Q: What does r2SCAN+D4 give for Cl₁₂HfMo₆S₁₄ [P3̄m1, no. 164]?
A: The average surface energy γ_avg of the Wulff particle is 0.24 J/m², the Wulff area fraction of the main facet family is 50 %, the flatness of the equilibrium crystal shape is 1.88, the elongation of the equilibrium morphology is 1 and the formation energy at a particle size of 5 nm is -1.013 eV/atom.

Q: What does r2SCAN meta-GGA give for KTi18Ga6C9O6 [P-31m]?
A: The average surface energy γ_avg of the Wulff particle is 0.67 J/m², the Wulff area fraction of the main facet family is 69 %, the flatness of the equilibrium crystal shape is 4.24, the elongation of the equilibrium morphology is 1, the Wadell sphericity of the Wulff polyhedron is 0.65 and the formation energy at a particle size of 5 nm is -1.306 eV/atom.

Q: What does r2SCAN meta-GGA give for hafnium titanate [P2/c, no. 13]?
A: The average surface energy γ_avg of the Wulff particle is 1.17 J/m², the Wulff area fraction of the main facet family is 31 %, the flatness of the equilibrium crystal shape is 1.18, the elongation of the equilibrium morphology is 1.34, the Wadell sphericity of the Wulff polyhedron is 0.89 and the formation energy at a particle size of 5 nm is -3.444 eV/atom.

Task: estimate the r2SCAN meta-GGA result for Hf3HgC2 [P63/mmc].
Answer: average surface energy γ_avg of the Wulff particle 1.98 J/m², Wulff area fraction of the main facet family 41 %, flatness of the equilibrium crystal shape 1.12, elongation of the equilibrium morphology 1, Wadell sphericity of the Wulff polyhedron 0.90 and formation energy at a particle size of 5 nm -0.609 eV/atom

Task: estimate the r2SCAN+U result for Ni₅O₇Si [C2/m, no. 12].
Answer: average surface energy γ_avg of the Wulff particle 0.78 J/m², Wulff area fraction of the main facet family 63 % and flatness of the equilibrium crystal shape 2.93

Task: estimate the r2SCAN meta-GGA result for Ga₂GeO₅ [Pnnm, no. 58].
Answer: average surface energy γ_avg of the Wulff particle 0.77 J/m², Wulff area fraction of the main facet family 68 %, flatness of the equilibrium crystal shape 1.14, elongation of the equilibrium morphology 1.52, Wadell sphericity of the Wulff polyhedron 0.83 and formation energy at a particle size of 5 nm -1.888 eV/atom

Task: estimate the r2SCAN meta-GGA result for the chromium sulfide Cr₅S₈ [C2/m, no. 12].
Answer: average surface energy γ_avg of the Wulff particle 0.49 J/m², Wulff area fraction of the main facet family 41 %, flatness of the equilibrium crystal shape 1.3, elongation of the equilibrium morphology 1.46, Wadell sphericity of the Wulff polyhedron 0.84 and formation energy at a particle size of 5 nm -0.875 eV/atom

Task: estimate the r2SCAN+rVV10 result for monoclinic diarsenic triselenide.
Answer: average surface energy γ_avg of the Wulff particle 0.33 J/m², Wulff area fraction of the main facet family 52 %, flatness of the equilibrium crystal shape 2.17, elongation of the equilibrium morphology 1.43, Wadell sphericity of the Wulff polyhedron 0.78 and formation energy at a particle size of 5 nm -0.055 eV/atom

Task: estimate the r2SCAN meta-GGA result for TiO2 [C2/m].
Answer: average surface energy γ_avg of the Wulff particle 0.43 J/m², Wulff area fraction of the main facet family 56 %, flatness of the equilibrium crystal shape 2.34, elongation of the equilibrium morphology 1.07, Wadell sphericity of the Wulff polyhedron 0.75 and formation energy at a particle size of 5 nm -3.214 eV/atom
Measurements on TiO2 (rutile, P42/mnm) find a mean surface energy of 2.2 J/m² (calorimetry).

Q: What does r2SCAN meta-GGA give for RbFe12Co14Ga4 [P4/mmm]?
A: The average surface energy γ_avg of the Wulff particle is 0.67 J/m², the Wulff area fraction of the main facet family is 77 %, the flatness of the equilibrium crystal shape is 6.23, the elongation of the equilibrium morphology is 1, the Wadell sphericity of the Wulff polyhedron is 0.55 and the formation energy at a particle size of 5 nm is -0.046 eV/atom.

Q: What does r2SCAN meta-GGA give for KCr22S36 [P-1]?
A: The average surface energy γ_avg of the Wulff particle is 0.22 J/m² and the Wulff area fraction of the main facet family is 78 %.

Task: estimate the r2SCAN meta-GGA result for calcite-type iron(III) borate.
Answer: average surface energy γ_avg of the Wulff particle 0.88 J/m², Wulff area fraction of the main facet family 72 %, flatness of the equilibrium crystal shape 1.34, elongation of the equilibrium morphology 1, Wadell sphericity of the Wulff polyhedron 0.88 and formation energy at a particle size of 5 nm -2.048 eV/atom

Q: What does r2SCAN meta-GGA give for Ge₆Ir₈PbSi₂Sr₂Th [P4/mmm, no. 123]?
A: The average surface energy γ_avg of the Wulff particle is 0.69 J/m², the Wulff area fraction of the main facet family is 64 %, the flatness of the equilibrium crystal shape is 3.91, the elongation of the equilibrium morphology is 1, the Wadell sphericity of the Wulff polyhedron is 0.69 and the formation energy at a particle size of 5 nm is -0.532 eV/atom.

Task: estimate the r2SCAN meta-GGA result for intermetallic NdYb₂Ag₂ [P4/mbm, no. 127] (face: (0 0 1)).
Answer: average surface energy γ_avg of the Wulff particle 0.86 J/m², Wulff area fraction of the main facet family 35 %, flatness of the equilibrium crystal shape 1.01, elongation of the equilibrium morphology 1, Wadell sphericity of the Wulff polyhedron 0.97 and formation energy at a particle size of 5 nm -0.079 eV/atom

Q: What does r2SCAN+D4 give for SeTaTe [Cm, no. 8]?
A: The average surface energy γ_avg of the Wulff particle is 0.33 J/m², the Wulff area fraction of the main facet family is 54 %, the flatness of the equilibrium crystal shape is 2.66, the elongation of the equilibrium morphology is 1.25, the Wadell sphericity of the Wulff polyhedron is 0.75 and the formation energy at a particle size of 5 nm is -0.608 eV/atom.

Task: estimate the r2SCAN+rVV10 result for ScInSe2 [P63/mmc].
Answer: average surface energy γ_avg of the Wulff particle 0.39 J/m², Wulff area fraction of the main facet family 50 %, flatness of the equilibrium crystal shape 1.97, elongation of the equilibrium morphology 1, Wadell sphericity of the Wulff polyhedron 0.80 and formation energy at a particle size of 5 nm -1.276 eV/atom

Q: What does r2SCAN meta-GGA give for Al₄B₄BaO₁₄Pb [P1̄, no. 2]?
A: The average surface energy γ_avg of the Wulff particle is 0.44 J/m², the Wulff area fraction of the main facet family is 40 %, the flatness of the equilibrium crystal shape is 1.48, the elongation of the equilibrium morphology is 2.77, the Wadell sphericity of the Wulff polyhedron is 0.75 and the formation energy at a particle size of 5 nm is -2.780 eV/atom.

Q: What does r2SCAN meta-GGA give for huttonite (thorium(IV) silicate)?
A: The average surface energy γ_avg of the Wulff particle is 0.96 J/m², the Wulff area fraction of the main facet family is 51 %, the flatness of the equilibrium crystal shape is 1.06, the elongation of the equilibrium morphology is 1.62, the Wadell sphericity of the Wulff polyhedron is 0.87 and the formation energy at a particle size of 5 nm is -3.511 eV/atom.

Q: What does r2SCAN+rVV10 give for As₆Na₂Si₇ [C2/m, no. 12]?
A: The average surface energy γ_avg of the Wulff particle is 0.47 J/m², the Wulff area fraction of the main facet family is 47 %, the flatness of the equilibrium crystal shape is 1.42, the elongation of the equilibrium morphology is 2.23, the Wadell sphericity of the Wulff polyhedron is 0.76 and the formation energy at a particle size of 5 nm is -0.120 eV/atom.

Q: What does r2SCAN meta-GGA give for RbZnGaSb2O8 [P42/m] (face: (1 2 2))?
A: The average surface energy γ_avg of the Wulff particle is 0.64 J/m², the Wulff area fraction of the main facet family is 75 %, the flatness of the equilibrium crystal shape is 1, the elongation of the equilibrium morphology is 2.24, the Wadell sphericity of the Wulff polyhedron is 0.81 and the formation energy at a particle size of 5 nm is -1.681 eV/atom.

Q: What does r2SCAN meta-GGA give for As₃C₈Sn₃Ta₃Ti₉ [Pm, no. 6]?
A: The average surface energy γ_avg of the Wulff particle is 0.49 J/m², the Wulff area fraction of the main facet family is 79 %, the flatness of the equilibrium crystal shape is 6.86, the elongation of the equilibrium morphology is 1.06, the Wadell sphericity of the Wulff polyhedron is 0.52 and the formation energy at a particle size of 5 nm is -0.697 eV/atom.

Task: estimate the r2SCAN meta-GGA result for Li₂NaO₁₂Si₄V [P2₁, no. 4].
Answer: average surface energy γ_avg of the Wulff particle 0.33 J/m² and Wulff area fraction of the main facet family 81 %

Task: estimate the r2SCAN+rVV10 result for B₁₂Ba₈S₇ [P4/mmm, no. 123].
Answer: average surface energy γ_avg of the Wulff particle 0.64 J/m², Wulff area fraction of the main facet family 63 %, flatness of the equilibrium crystal shape 3.13 and elongation of the equilibrium morphology 1

Q: What does r2SCAN meta-GGA give for the lanthanum tungsten oxide La₆WO₁₂ [R3̄, no. 148]?
A: The average surface energy γ_avg of the Wulff particle is 0.72 J/m², the Wulff area fraction of the main facet family is 69 %, the flatness of the equilibrium crystal shape is 1.01, the elongation of the equilibrium morphology is 1, the Wadell sphericity of the Wulff polyhedron is 0.86 and the formation energy at a particle size of 5 nm is -3.403 eV/atom.

Q: What does r2SCAN meta-GGA give for the manganese iron antimonide Mn₂Fe₃Sb₄ [P4₂/m, no. 84]?
A: The average surface energy γ_avg of the Wulff particle is 0.39 J/m², the Wulff area fraction of the main facet family is 72 %, the flatness of the equilibrium crystal shape is 1, the elongation of the equilibrium morphology is 1.7, the Wadell sphericity of the Wulff polyhedron is 0.83 and the formation energy at a particle size of 5 nm is 0.086 eV/atom.

Task: estimate the r2SCAN+rVV10 result for galena (lead monosulfide) [Fm3̄m, no. 225].
Answer: average surface energy γ_avg of the Wulff particle 0.43 J/m², flatness of the equilibrium crystal shape 1, elongation of the equilibrium morphology 1, Wadell sphericity of the Wulff polyhedron 0.94 and formation energy at a particle size of 5 nm -0.582 eV/atom

Q: What does r2SCAN meta-GGA give for In3Ti8O4Te8 [P4/mmm]?
A: The average surface energy γ_avg of the Wulff particle is 0.23 J/m², the Wulff area fraction of the main facet family is 68 %, the flatness of the equilibrium crystal shape is 5.99, the elongation of the equilibrium morphology is 1, the Wadell sphericity of the Wulff polyhedron is 0.59 and the formation energy at a particle size of 5 nm is -1.340 eV/atom.

Task: estimate the r2SCAN meta-GGA result for NaOs₆Si₆Sr₂Th₂ [I4/mmm, no. 139].
Answer: average surface energy γ_avg of the Wulff particle 0.66 J/m², Wulff area fraction of the main facet family 74 %, flatness of the equilibrium crystal shape 5.3, elongation of the equilibrium morphology 1, Wadell sphericity of the Wulff polyhedron 0.61 and formation energy at a particle size of 5 nm -0.482 eV/atom

Q: What does r2SCAN meta-GGA give for hexagonal perovskite barium nickel trioxide?
A: The average surface energy γ_avg of the Wulff particle is 0.90 J/m², the Wulff area fraction of the main facet family is 70 %, the flatness of the equilibrium crystal shape is 1, the elongation of the equilibrium morphology is 2.52, the Wadell sphericity of the Wulff polyhedron is 0.85 and the formation energy at a particle size of 5 nm is -1.853 eV/atom.

Q: What does r2SCAN meta-GGA give for the potassium bismuth oxide K₃BiO₃ [P2₁3, no. 198]?
A: The average surface energy γ_avg of the Wulff particle is 0.35 J/m², the flatness of the equilibrium crystal shape is 1, the elongation of the equilibrium morphology is 1, the Wadell sphericity of the Wulff polyhedron is 0.95 and the formation energy at a particle size of 5 nm is -1.453 eV/atom.

Task: estimate the r2SCAN meta-GGA result for AlKLa₄O₂₀Ta₄Ti [P1̄, no. 2].
Answer: average surface energy γ_avg of the Wulff particle 0.33 J/m², Wulff area fraction of the main facet family 78 %, flatness of the equilibrium crystal shape 6.98, elongation of the equilibrium morphology 1.03, Wadell sphericity of the Wulff polyhedron 0.52 and formation energy at a particle size of 5 nm -3.282 eV/atom

Q: What does r2SCAN+rVV10 give for the indium selenide In₂Se₅ [P2₁/m, no. 11]?
A: The average surface energy γ_avg of the Wulff particle is 0.18 J/m², the Wulff area fraction of the main facet family is 52 %, the flatness of the equilibrium crystal shape is 1.56, the elongation of the equilibrium morphology is 2.01, the Wadell sphericity of the Wulff polyhedron is 0.74 and the formation energy at a particle size of 5 nm is -0.378 eV/atom.